As4BGa2In [Pm]; r2SCAN; a: 6.843 Å; cell length b: 3.918 Å; c-axis length: 6.907 Å; ρ: 5.402 g/cm³; avg. NN distance rNN: 2.301 Å; cell angle beta (conventional cell): 110.3 °
ISSc [R-3m], on the lattice of YSI; TM; calculated band-gap energy: 1.87 eV
AlBGa2P4 [P3m1]; r2SCAN; mean atomic volume: 18.2 Å^3/atom
Cr2Mn [Cmcm], -0.8% biaxial strain in the (010) plane; PBEsol (remark: without LO-TO splitting); highest-frequency Γ mode without LO–TO splitting: 339 cm-1
LaLu2NO2 [P-3m1]; MACE-MPA-0 (machine-learned potential); C44: 89.19 GPa; Poisson's ratio (Voigt–Reuss–Hill average): 0.246; polycrystalline longitudinal sound velocity: 5.106 km/s; aggregate shear-wave velocity VS: 2.963 km/s; elastic Debye temperature θD: 403.9 K
ZrGe [Fm-3m]; OFR2; mean atomic volume: 20.1 Å^3/atom
SSe2Sn2TeZn2 [Pmm2]; PBEsol; mean atomic volume: 22.9 Å^3/atom
InScB2N4 [I-42m], on the lattice of InGaB2N4; PBEsol (remark: without LO-TO splitting); highest-frequency Γ mode without LO–TO splitting: 887 cm-1